crystal & space group & functional & volume [Å³ per atom] \\
\hline
Cs$_{3}$LaSm$_{2}$Te$_{6}$ & C2/m, #12 & r2SCAN+rVV10 & 41.0 \\
Pd$_{2}$Zn$_{3}$ & R-3m, #166 & r2SCAN & 14.1 \\
Sr2Pd4ZnGa3 & P-4m2 & r2SCAN & 19.9 \\
NaAg3Cl6 & Cmmm & r2SCAN+rVV10 & 24.2 \\